DFT results

formula, symmetry, functional, remark, highest zone-center phonon [cm-1]
ordered Ge₀.₈Sn₀.₂, I4̄m2, GGA-PBEsol, without LO-TO splitting, 267